First-principles data

With DFT (r2SCAN), we obtain for a Ga atom (bonded to 4 O; 2.92 Å from the defect) at interstitial H (charge -1; as H on metal; nearest metals Ga at 1.6 Å, In at 2.7 Å, Ga at 2.7 Å, Ga at 2.9 Å and Zn at 2.9 Å) in amorphous InGaZnO4 of low density (5.24 g/cm³) (remark: not checked against measurements; a learned potential made the glass; usually not the lowest form at this charge; without the cell's charged background, about 0.2 eV higher per unit of positive charge; with the core hole its sign may differ) a Ga 1s binding energy shift in the initial-state approximation, relative to the Ga mean in the pristine film of -0.15 eV and an initial-state Ga 1s core-level binding energy shift relative to the same atom in the defect-free structure of -0.30 eV.